{"compound": "amorphous AlOF model", "system": "ligand transfer F* + AlCl3 → Cl* + AlFCl2, which hands Cl to a top Al atom (originally bonded to 4 F and 2 O), cell area 1.39 nm²", "method": "r2SCAN+rVV10", "remark": "this method missed its lab check on barriers; a higher saddle may lie on the way; one site of one small amorphous model; the saddle covers only part of the step; the saddle may be that of another motion; the starting site has a lower form", "activation barrier relative to the adsorbed state [eV]": 1.19, "transition-state energy relative to the separated reactants [eV]": -0.63, "energy barrier of the back reaction from the adsorbed products [eV]": 1.06}
{"compound": "gaseous SiCl2(OH)", "system": "name: dichloro(hydroxo)silicon", "method": "binary-encounter-Bethe (BEB) theory on G0W0 levels//ωB97X-D3(BJ)", "remark": "this method missed its lab check", "σ_max (total electron-impact ionization) [Å²]": 11.5}
{"compound": "amorphous InGaO_x (In/Ga = 1/5)", "system": "O atom (bonded to 1 In and 2 Ga; 3.29 Å from the defect) at interstitial H (charge -1; as H on metal; nearest metals Ga at 1.6 Å, In at 2.1 Å, Ga at 3.0 Å, Ga at 3.0 Å and Ga at 3.3 Å)", "method": "HSE06 on r2SCAN geometries", "remark": "such values missed their lab check; a learned potential made the glass; usually not the lowest form at this charge", "oxygen-17 quadrupolar coupling C_Q [MHz]": 6.54}
{"compound": "the aqueous oxidation of the Si-H bond of SiH2(SiH3)-H (a cluster model of silicon) by H2O2 with HF", "system": "3 further explicit waters, etchant at 1 mol/L, its parts already together, multistep oxidation", "method": "LC-ωPBE-D3(BJ)/SMD//B3LYP-D4", "remark": "this method missed its lab check", "activation free energy at 25 °C (largest rise from the reactants or any earlier minimum) [kJ/mol]": 153.6, "per-bond log10 TST rate (rate in s⁻¹) for 1 M preassociated etchant at T = 25 °C": -14.1}